First-principles data

According to DFT (PBEsol), VIrPb [#216] has an effective mass of electrons of 0.39 m_e.

According to LDA+U, ErAuCu4 [#216] has a calculated bandgap of 0.00 eV.

At the DFT (PBEsol) level, InAl3SbAs3 [#6] shows a lowest zone-center optical phonon frequency (negative if imaginary) of 45.32 cm-1.

According to DFT (PBEsol), KTl2InBr4 [#10] (remark: doubtful) has a m_h* (harmonic average over directions) of 0.302 m_e.

According to r2SCAN+rVV10, Ag2CuZn [#99] has an elastic Debye temperature θ_D of 255.2 K.

At the DFT (PBEsol) level, ZrSc3Ag4Ga4 [#12] shows a longitudinal wave speed c_L in a polycrystal of 4.824 km/s, a polycrystalline transverse sound velocity of 2.673 km/s and an elastic Debye temperature θ_D of 339.1 K.

At the DFT-LDA level, RbGaC2O6 [R-3] (remark: doubtful) shows a m_h* (harmonic average over directions) of 3.586 m_e.

At the DFT (PBEsol) level, plutonium(III) chloride [#176] (remark: without LO-TO splitting) shows a highest Γ-point phonon frequency of 241 cm-1.